Simulation summary

formula & symmetry & case & functional & remark & result \\
\hline
In4GaAl3P8 & Pm & neutral Al vacancy (site 1 of 3), 32-atom cell & DSH & doubtful & calculated largest energy gap near the Fermi level 0.707 eV; total magnetic moment per cell 0.500 Bohr magnetons; maximum local spin moment 0.297 Bohr magnetons \\
Sc$_{6}$TeO$_{12}$ & R$\bar{3}$ & $\mathrm{Y_{Sc}}$, on 1 of 12 sublattice sites & hybrid DFT (HSE06) & - & unit-cell parameter a 9.284 angstrom; lattice constant c 8.777 angstrom; avg. dopant–NN distance (6 neighbors) 2.244 angstrom; ΔV/V (per-atom volumes) 1.666 % \\
Co$_{3}$WTi$_{4}$(110) surface & P4/mmm & 4.3-Å-thick slab & MACE-MPA-0 (machine-learned potential) & - & surface energy γ 2.0 J m⁻² \\
CuPdAsO & P4/nmm & neutral $\mathrm{Pd_{Cu}}$, 32-atom supercell & DFT (r2SCAN) & - & mean outward NN displacement Δr around the defect 0.059 angstrom; greatest distance moved by any host atom 0.111 angstrom \\
Al$_{4}$RhRu$_{3}$ & P4/mmm & - & rev-vdW-DF2 & doubtful: it includes the strain energy of another functional's geometry & heat of formation -0.7 eV atom⁻¹ \\
Pt$_{3}$LaB & P4mm & - & SevenNet-0 (machine-learned potential) & - & bulk modulus B$_{0}$ 157 GPa \\
Ni$_{4}$TiHf$_{2}$Si$_{4}$ & Immm & neutral $\mathrm{v_{Ni}}$, supercell size: 33 atoms, reference: pure elements & MACE-MPA-0 (machine-learned potential) & - & defect formation energy 1.8 eV \\
Ba9Ga4 & I4/m & (110) surface, 9.4 Å film & HISS & - & electronic density of states near the Fermi level (within about 0.2 eV) 1.156 states/eV per atom \\
CdZn4S2Se3 & Imm2 & F substituting for S (next to 4 Zn), 1 in 6 & r²SCAN+D4 & - & total magnetic moment per cell 1 Bohr magnetons; maximum local spin moment 0.107 Bohr magnetons \\
InRu$_{2}$Ta & P4/mmm & $\mathrm{Sn_{In}}$, on 1 of 8 sublattice sites & DFT (r2SCAN) & - & substitutional energy 0.6 eV \\
HfBaS$_{3}$ & R$\bar{3}$c & - & r²SCAN+SOC & - & electron effective mass m* 0.34 m_e \\
Bi$_{4}$BaO$_{6}$Cl$_{2}$ & I4/mmm & neutral $\mathrm{v_{O}}$ (next to 2 Bi), supercell size: 26 atoms, reference: pure elements & HSE06+D3(BJ) & doubtful: it includes the strain energy of another functional's geometry & defect formation energy 2.2 eV \\
AlNiCoTa(110) surface & F$\bar{4}$3m & 6.3-Å-thick slab & EAM (force field) & - & surface energy γ 1.6 J m⁻² \\
Zn$_{4}$Sc$_{2}$YMg & R$\bar{3}$m & - & rev-vdW-DF2 & - & electronic density of states near the Fermi level (within about 0.4 eV) 0.672 states/eV per atom \\
Ag$_{2}$Au$_{6}$Mn(001) surface & C2/m & 16.4-Å-thick slab & DFT (LDA) & - & magnetic moment 0.5 μ_B/atom \\
CdMgCs$_{2}$P$_{2}$ & P$\bar{4}$m2 & neutral $\mathrm{Cs_{i}}$, 24-atom supercell & DFT (r2SCAN) & - & greatest distance moved by any host atom 0.576 angstrom \\